Calculated properties

compound; space group; method; rms displacement at 298 K (Ba, a) [Å]; rms displacement at 298 K (Ba, b) [Å]; rms displacement at 298 K (Ba, c) [Å]; rms displacement at 298 K (Ca, a) [Å]; rms displacement at 298 K (Ca, b) [Å]; rms displacement at 298 K (Ca, c) [Å]
BaCaMgBi2; Cmc21; r2SCAN+rVV10; 0.113; 0.106; 0.138; 0.111; 0.127; 0.104